Simulation summary

Compound	Space group	System	Method	Remark	Result
tetragonal ZrNi2Si2	I4/mmm, #139	+1.2% biaxial strain in the (001) plane	WC	-	density of states within about 0.2 eV of the Fermi level 0.551 states/eV per atom
full-Heusler MnCo2Al	-	+0.8% biaxial strain in the (001) plane	DFT-PBEsol	-	density of states within about 0.2 eV of the Fermi level 0.536 states/eV per atom; mean Fermi velocity 1.602 10⁵ m/s; spin polarisation near the Fermi level 82.98 %; largest spin moment on one atom 2.598 μB; energy relative to the unstrained cell 1.207 meV/atom; mean in-plane stress, positive in tension 2.127 GPa
VFeBi	P63/mmc	-	HSE12	doubtful: the cell isn't fully relaxed	density of states within about 0.2 eV of the Fermi level 0.248 states/eV per atom; spin polarisation near the Fermi level -14.51 %; elastic constant C11 -1082 GPa; elastic constant C12 1237 GPa; elastic constant C13 118.6 GPa; elastic constant C33 271.8 GPa
rhombohedral AuAg	R-3m, #166	-	DFT-HSE06	-	density of states within about 0.2 eV of the Fermi level 0.231 states/eV per atom; mean Fermi velocity 15.90 10⁵ m/s